Simulation summary

RuAsO4 in I41md was studied in HSEsol (remark: doubtful: the run may have ended in a false, metastable or unconverged electronic or spin state), where its density of states N(E) averaged over approximately E_F ± 0.4 eV equals 0.220 states/eV per atom.
A neutral lithium monovacancy in KNaLi2S2 in P4mm (24-atom cell) was studied in HSE, where its computed maximum bandgap in the neighbourhood of the Fermi energy equals 3.246 eV, its computed HOMO-LUMO gap equals 0.204 eV, its net μ_spin per cell equals 1 μ_B and its maximum atom-resolved spin moment equals 0.300 μ_B.
the Mg2PdSn2(001) surface in I41/amd (9.8 Å film) was studied in mBEEF (remark: doubtful: it includes the strain energy of another functional's geometry), where its γ_surf equals 0.83 J/m2.
A thin (110)-oriented layer of Hf2Au3Cu (about 7 Å thick, with Pd for the outermost Au) was studied in GGA-PBEsol, where its density of states N(E) averaged over approximately E_F ± 0.2 eV equals 0.598 states/eV per atom.
A neutral Rb vacancy in RbNaMg2P2 in P4mm (24-atom cell, from the pure elements) was studied in AM05 (remark: doubtful: it includes the strain energy of another functional's geometry), where its formation energy E_f equals 2.07 eV.
A neutral rhodium monovacancy (site 3 of 3) in Mo3Rh5 in Amm2 (32-atom cell) was studied in EV93, where its density of states N(E) averaged over approximately E_F ± 0.4 eV equals 0.866 states/eV per atom.
A neutral arsenic monovacancy in H2MnAsO5 in C2/c (36-atom cell) was studied in SCAN+rVV10 (remark: not the ground state; doubtful), where its net μ_spin per cell equals 11 μ_B and its maximum atom-resolved spin moment equals 3.400 μ_B.
Within HSE, HgZn4S4Se in R3m is found to have a computed maximum bandgap in the neighbourhood of the Fermi energy of 1.858 eV and a computed HOMO-LUMO gap of 1.858 eV.
Sr2ZnHg2Al in P-6m2 was studied in GGA-PBEsol, where its ΔH_f equals -0.40 eV per atom.
HfNiGe in Pnma was studied in PET-OMat-S (machine-learned potential), where its ΔH_f equals -0.72 eV per atom.
Zr3S in I-4 was studied in HSE, where its density of states N(E) averaged over approximately E_F ± 0.4 eV equals 0.586 states/eV per atom.
Within SOGGA, the (001) surface of Pt4In in Imma (6.9 Å film) (remark: doubtful: it includes the strain energy of another functional's geometry) is found to have a γ_surf of 2.00 J/m2.
Within r²SCAN, the KGeNO(100) surface in Pca21 (11.5 Å film) is found to have an electron affinity χ of 2.16 eV.
Within r²SCAN, Ag2B2SSe3 in C2 (remark: doubtful) is found to have a hole effective mass (harmonic mean over directions) of 0.367 m₀.
Within v2-sregTM, ordered Ge1.75Si1.25C in P1 is found to have a density of states N(E) averaged over approximately E_F ± 0.4 eV of 0.148 states/eV per atom.
A two-dimensional (2D) nanosheet of Pb2GeBr6 in P-31m (1 layer) was studied in HSE, where its electron affinity χ equals 3.94 eV.
the KLi2SbSe4(100) surface in I-42m (7.0 Å film) was studied in DFT-LDA, where its computed minimum direct band gap equals 1.677 eV.
Within r²SCAN, BaHfSe3 in P-1 is found to have an atomic volume of 29.0 Å³/atom.
Within HSE, a thin (10-11)-oriented layer of Pd7Ag2 (about 11 Å thick ({311} on the underlying cubic axes), with Li for the outermost Ag) is found to have a computed band gap E_g of 0.00 eV.
Ge2Sn2Se3Te in Amm2 was studied in rVV10, where its ΔH_f equals -0.26 eV per atom.
Within r2SCAN+rVV10, a neutral zinc monovacancy (site 2 of 4) in IrCoZn6 in Pmm2 (32-atom cell) is found to have a density of states N(E) averaged over approximately E_F ± 0.4 eV of 0.403 states/eV per atom.
Within r2SCAN+SOC, BaSrAg2Zn2 in P-3m1 is found to have a density of states N(E) averaged over approximately E_F ± 0.4 eV of 0.646 states/eV per atom.
Within r²SCAN, a germanium atom occupying a silicon lattice site in C54-TiSi2 (1 in 24) is found to have a density of states N(E) averaged over approximately E_F ± 0.4 eV of 0.348 states/eV per atom.
Within SevenNet-0 (machine-learned potential), MgHfNiCu in F-43m (remark: without LO-TO splitting) is found to have a highest optical phonon frequency at Γ of 261 cm⁻¹.
A germanium atom occupying an aluminum lattice site (site 1 of 3) in GaAl2Sb3 in P2 (1 in 8) was studied in PBEsol+D3, where its computed HOMO-LUMO gap equals 0.000 eV.
Within r²SCAN, Ir3Rh3Co10 in C2 is found to have a ΔH_f of 0.01 eV per atom.
Within PET-OMAD-S (machine-learned potential), neutral iridium on the zinc site in Ir7Zn in Fm-3m (32-atom cell, Ir-rich) is found to have a formation energy E_f of 0.10 eV.
Within r²SCAN, the B3NPAs(010) surface in Cm (8.9 Å film) is found to have an electron affinity χ of 4.20 eV.
Within GGA-PBEsol, the (10-10) surface of CaHgSn in P63mc (8.3 Å film) is found to have a γ_surf of 1.01 J/m2.
Au3Ag4Sn2 in C2/m was studied in r2SCAN+SOC (remark: doubtful: it includes the strain energy of another functional's geometry), where its ΔH_f equals -0.02 eV per atom.
A two-dimensional (2D) nanosheet of Sb2SSeTe in C2/m (1 layer) was studied in r2SCAN+D3(BJ), where its ⟨d_NN⟩ equals 2.823 Å, its thickness excluding van der Waals radii equals 7.034 Å, its lattice parameter a equals 4.061 Å and its cell parameter along the b axis equals 7.015 Å.
LaFeAl4 in Pmma was studied in SevenNet-l3i5 (machine-learned potential) (remark: without LO-TO splitting), where its highest optical phonon frequency at Γ equals 434 cm⁻¹.